- AgCuAl2Te4 (space group I-42m), (100) surface, 6.1 Å film: HSEsol ionization energy 5.67 eV
- Zr$_{2}$HfS$_{6}$ (space group P-31m), free-standing 2D crystal, 1 layer: HLE17 ionization energy 8.12 eV
- KGeF$_{3}$(100) surface (space group P2$_{1}$/m), 13.5 Å film: r2SCAN+SOC ionization energy 5.42 eV
- Mg$_{2}$Si$_{3}$O$_{8}$(110) surface (space group C2/m), 4.7 Å film: r2SCAN ionization energy 8.08 eV
- Sn2SSe3 (space group Cm), sheet, 1 layer: r2SCAN+D3(BJ) (remark: doubtful) ionization energy 6.34 eV
- TiTa$_{2}$SiC$_{4}$(11-20) surface (space group P3m1), 4.9 Å film: r2SCAN+SOC ionization energy 4.30 eV
- Cd$_{3}$Mg$_{2}$Se$_{2}$Te$_{3}$(010) surface (space group Cm), 4.5 Å film: HSE06 ionization energy 6.27 eV
- Ga$_{2}$In$_{2}$Se$_{3}$Te, neutral point defect V$_\text{Se}$ (site 3 of 3) in a sheet, 32-atom cell: HISS+SOC (remark: doubtful) ionization energy 6.03 eV